formula & system & theory & remark & coating-induced vacuum level shift without band bending [eV] \\
\hline
adsorbate-free rutile-type TiO$_{2}$(110) & ordered monolayer of the carboxylic acid C12H22O2 (R-COOH → RCOO* + H*, R = undec-10-enyl, H* on a surface anion), 2.61 molecules per nm², 1 per cell & r2SCAN+rVV10 on rev-vdW-DF2 geometries & this kind of calculation missed its lab check; sensitive to the slab's thickness; such changes were mostly too negative & -1.45 \\